Computed values

compound  space group  theory  computed maximum gap around the Fermi energy [eV]  computed energy separation between the highest filled and lowest empty states [eV]
ScInSe<sub>2</sub>  R3m  HSE06  0.517  0.517